Calculated properties

[a mean-field microkinetic model on optB88-vdW//rev-vdW-DF2 (worse than guessing on published processes)] thermal ALD of NiSi on Ni/Si-terminated NiSi(111) from Ni(EtCp)2, then SiH₄, then H₂, doses: 10 Pa for 2 s then 100 Pa for 10 s then 100 Pa for 10 s, with 5 s purges (remark: this model missed its lab check; growth from the precursor alone may be false; the model has no sink for the precursor's carbon, so any that stays limits growth; self-limited growth): net Ni growth per cycle (100 °C) = 0.34 atoms/nm², net Si growth per cycle (100 °C) = 0.34 atoms/nm²